Simulation summary

Calculations on the reaction N-H* + Ru(EtCp)2 → N-Ru(EtCp)* + EtCpH (Ru(EtCp)2 = bis(ethylcyclopentadienyl)ruthenium) on aminated m-HfO2(001) with 3.8 bridging NH2/nm² and 3.8 bridging OH/nm² (surface cell area 1.06 nm², p = 10 Pa) with transition-state theory on optB88-vdW//r2SCAN+rVV10 (remark: r2SCAN+rVV10 missed its lab check on sticking probabilities; crowded by its periodic images; the slab has a lower form; with estimated vibrations) yield a base-10 logarithm of the per-site net rate in s⁻¹ at 150 °C, assuming no competing reactions of -16.4, a base-10 logarithm of the per-site net rate in s⁻¹ at 250 °C, assuming no competing reactions of -13.4, a base-10 logarithm of the per-site net rate in s⁻¹ at 350 °C, assuming no competing reactions of -11.4 and a base-10 logarithm of the per-site net rate in s⁻¹ at 450 °C, assuming no competing reactions of -9.9.